Computed values

1. orthorhombic calcium zirconate (CaZrO₃) in Cmcm, No. 63: DFT (PBEsol) mean electron effective mass 0.64 m_e
2. rhombohedral TaTlF₆ in R3̄, No. 148: DFT (PBEsol) (remark: doubtful) mean electron effective mass 3.48 m_e
3. monoclinic TiHf₂SiO₈ in P2/m, No. 10, at 9 GPa: DFT (r2SCAN) (remark: doubtful) mean electron effective mass 1.37 m_e
4. rhombohedral C₅N₄ in R3c, No. 161, at 2 GPa: HLE17 (remark: doubtful) mean electron effective mass 2.53 m_e
5. triclinic C₇H₃ClN₂O₂ in P1̄, No. 2: rVV10 (remark: doubtful) mean electron effective mass 7.49 m_e
6. tetragonal PtCs₂Cl₄IBr in I4mm, No. 107: DFT (r2SCAN) mean electron effective mass 0.57 m_e
7. rhombohedral Sn₃TiS₇Se in R3m, No. 160, -2% uniaxial strain along [0001]: WC mean electron effective mass 0.68 m_e
8. orthorhombic lead zirconate (PbZrO₃) in Amm2, No. 38, +4.5% shear strain between [100] and [010]: optB88-vdW mean electron effective mass 0.36 m_e
9. monoclinic C₆H₆INO in P2₁, No. 4: GAM (remark: doubtful) mean electron effective mass 5.56 m_e
10. TiZrO4 in C2/m, -3% uniaxial strain along [001]: v2-sregTM (remark: doubtful) mean electron effective mass 3.87 m_e
11. orthorhombic La₂NaO₃H in Immm, No. 71: DFT (PBEsol) mean electron effective mass 0.78 m_e
12. orthorhombic Pt₃Ti₃Ge₂Si in Imm2, No. 44, +0.8% biaxial strain in the (001) plane: DFT (r2SCAN) (remark: doubtful) mean electron effective mass 0.56 m_e
13. tetragonal iron trigallide (FeGa₃) in P4₂/mnm, No. 136: DFT (PBEsol) mean electron effective mass 0.89 m_e
14. pyrite-type SiN₂, +2.4% biaxial strain in the (001) plane: hybrid DFT (HSE06) mean electron effective mass 0.57 m_e
15. orthorhombic Mg₃P₂O₈ in Cmce, No. 64, on the lattice of Mg3V2O8: DFT (PBEsol) mean electron effective mass 0.41 m_e
16. monoclinic hafnium titanate (HfTiO₄) in Pm, No. 6, on the lattice of HfZrO4: DFT (PBEsol) (remark: doubtful) mean electron effective mass 1.97 m_e